Calculated properties

| formula | space group | theory | r²SCAN bandgap including SOC [eV] |
|---|---|---|---|
| AgSnO(AsO4) | C2/c | r2SCAN with spin–orbit coupling | 1.03 |